First-principles data

DD-PBE0 on HSE06 geometries run on wurtzite GaN (space group P63mc), interstitial N, charge 0, spin 1/2, about Cs symmetry, nucleus: Ga with 4 N at 1.88 to 1.94 Å, 1.88 Å from the atom with the most spin (remark: the isotropic part lacks core polarization) finished: A_iso(⁶⁹Ga) = -72.2 MHz, ⁶⁹Ga anisotropic hyperfine parameter b (A∥ = a + 2b) = -1.71 MHz